Simulation summary

Compound; System; Theory; Remark; Infrared intensity (per cell, summed over both in-plane directions) [km/mol]
hydrogen-terminated silicon (100)-(2×1) with one hydrogen atom at each end of every dimer; "band of the rock of CH3 bonded to C (mixed with the C-C stretch of CH3 bonded to C; rock of CH3 bonded to N; the 4th highest in wavenumber of 4 such; 2 modes per cell) at the reacting site after the step Si-H* + Hf(NEtMe)4 → Si-Hf(NEtMe)3* + HNEtMe, 1.2 nm² surface cell"; DFT (PBEsol); "not checked against measurements; the product may have lower forms; rough, from few k-points"; 82